Calculated properties

Hg2SnPbS2 (#6) by rev-vdW-DF2 => energy of mixing from HgSnS and HgPbS in the P3m1 structure -3.472 meV/atom